First-principles data

When GaN:O (P6_3mc, N_O = 9.2×10²⁰ cm⁻³, substitutional on 2.08% of the N sublattice) (neutral dopants in a periodic supercell, undoped r2SCAN lattice parameters, without SOC) is calculated with HSE06 on r2SCAN geometries (remark: not checked against measurements), the root-mean-square matrix element for electron scattering by dopants, multiplied by the cell volume, at wavevector transfer 0.61 Å⁻¹ and 1.21 eV from the band edge is 140 eV Å³.